Simulation summary

V2MoTaC2 (space group Pm)
functional: r²SCAN
average DOS within approximately ±0.4 eV of the Fermi level: 0.503 states/eV per atom

BaCaMg4Sb4 (space group Cmme), 2 + 2 superlattice
functional: r²SCAN
remark: doubtful
harmonic mean of the directional hole effective masses: 0.343 mₑ

TaNbS4 (space group P-3m1), 2 + 2 superlattice
functional: r2SCAN+D3(BJ)
theoretical VBM–CBM gap: 0.0 eV

PtMnSe2S2 (space group Cm), 1 + 1 superlattice
functional: rMGGAC
optical reflectance for 589 nm light: 40.52 %
index of refraction n for 589 nm light: 3.651
extinction coefficient at 589 nm: 1.710
index of refraction n for 193 nm light: 1.382
extinction coefficient at 193 nm: 1.131

Pd2HfCd (space group Fm-3m)
functional: r²SCAN
average DOS within approximately ±0.4 eV of the Fermi level: 0.542 states/eV per atom

Co2CuAl2 (space group I4mm)
functional: r²SCAN
average DOS within approximately ±0.4 eV of the Fermi level: 0.501 states/eV per atom

LaFI2, free-standing 2D crystal, two layers, parallel, I over La
functional: HSE12
ionization energy: 7.4 eV

RuPdBaGe2 (space group I-4m2)
functional: rMS-RPBEl
heat of formation: -0.6 eV per atom

MgAsP (space group C222), 2 + 2 superlattice
functional: PBEsol
remark: doubtful
mean high-frequency relative permittivity: 10.45
directionally averaged long-wavelength refractive index: 3.233

Cd2SiGeN4 (space group I-4), 1 + 1 superlattice
functional: LAK
harmonic mean of the directional hole effective masses: 1.189 mₑ

MoP (space group P6_3/mmc)
functional: LDA
heat of formation: -0.7 eV per atom

WIr2Pt2 (space group P4/n), 2 + 2 superlattice
functional: PBEsol
mean atomic volume: 15 Å³/atom